Simulation summary

Compound & Space group & Case & measured & Functional & Remark & Result \\
\hline
trigonal silicon carbide & P3m1 & under uniaxial strain of +2% in the [1$\bar{1}$00] direction, other dimensions fixed & unstrained SiC (α, P63mc): refractive index = 2.55 & HSE06+BSE & - & reflectance at 589 nm 21.28 %; refractive index at 589 nm 2.713 \\
orthorhombic manganese ditelluride & Cmce & - & - & DFT-LDA & - & reflectance at 589 nm 46.43 %; refractive index at 589 nm 3.103; extinction coefficient at 589 nm 2.517; refractive index at 193 nm 1.781; extinction coefficient at 193 nm 1.653 \\
tetragonal CePtSi & I4$_{1}$md & under an applied pressure of 4.5 GPa & - & r2SCAN+rVV10 & - & reflectance at 589 nm 56.31 %; refractive index at 589 nm 2.512; extinction coefficient at 589 nm 3.266; refractive index at 193 nm 1.680; extinction coefficient at 193 nm 2.096 \\
K2PdTe2 & Cmc21 & - & - & revPBE0 & doubtful & reflectance at 589 nm 21.09 %; extinction coefficient at 589 nm 0.000 \\